According to PBEsol, monoclinic CoMo₂W₂ in Cm, #8 has an energy of formation of 0.2 eV/atom.
According to HSE06, the Heᵢ× defect in orthorhombic Ga₂O₄Sn in Ama2, #40 (42 atoms per supercell) has a calculated widest gap near the Fermi level of 4.088 eV and a calculated gap between filled and empty levels of 4.088 eV.
According to LDA, the V_{Y}× defect (site 1 of 3) in tetragonal Ag₄MgY₃ in P4/mmm, #123 (32-atom supercell, referenced to the pure elements) (remark: doubtful: it includes the strain energy of another functional's geometry) has a defect formation energy of 2.4 eV.
At the r²SCAN level, orthorhombic GaIn₄P₄Sb in Imm2, #44 shows a bulk modulus of 65 GPa.
According to rev-vdW-DF2, As substituting for Ge in HfGe in Fm-3m (1 in 16) has a density of states within about 0.4 eV of the Fermi level of 0.275 states/eV per atom.
According to MS-PBEl, the (110) face of tetragonal BiMg₂Pd in P4/mmm, #123 (7.0 Å thick) (remark: doubtful: it includes the strain energy of another functional's geometry) has a surface energy of 0.6 J/m2.
At the SCAN+rVV10 level, the (110) face of tetragonal InPt₂Sc in P4/mmm, #123 (17.0 Å thick) (remark: doubtful: it includes the strain energy of another functional's geometry) shows a surface energy of 1.2 J/m2.
At the PBEsol level, the (100) face of triclinic Ca₂CrN₃ in P1̄, #2 (4.7 Å thick) shows a surface energy of 0.9 J/m2.
At the HSE06 level, the (010) surface of TaNb2 in Cmmm (6.9 Å film) shows a calculated band gap of 0.0 eV.
At the PBEsol level, a (100) film of HfVGa (about 9 Å thick (on the ordered crystal's own axes), with Al for the outermost Ga) shows a mean distance to the nearest neighbour of 2.582 Å, a height between the outermost atoms of 7.809 Å and a distance from a replaced site to the nearest atom of the rest of the film of 2.634 Å.
According to HSE06, the Hf_{Y} defect in tetragonal Al₅NiY in P4/mmm, #123 (substitution level 1/4) has a substitution energy of 0.2 eV.
At the HSE06 level, a (010)-oriented film of AsGeY₂ (thickness ≈ 11 Å, indices referred to the ordered cell, Lu substituted for the outermost Y) shows a calculated band gap of 0.0 eV.
At the r²SCAN level, a neutral Ga vacancy (site 1 of 2) in La5Ga4Al in P4/mmm (40-atom cell) shows a density of states within about 0.4 eV of the Fermi level of 0.644 states/eV per atom.
At the HISS level, the (001) face of cubic F₆PdSb in Fm3̄m, #225 (12.5 Å thick) shows a calculated band gap of 0.0 eV.
According to TM, the (010) face of orthorhombic BeBr₃Cs in Cmc2₁, #36 (7.1 Å thick) has an ionization energy of 6.4 eV.
At the BLYP level, the Bi_{Te} defect (site 4 of 4) in triclinic Pb₇SSe₂Te₄ in P1, #1 (substitution level 1/8) shows a calculated widest gap near the Fermi level of 0.354 eV and a calculated gap between filled and empty levels of 0.000 eV.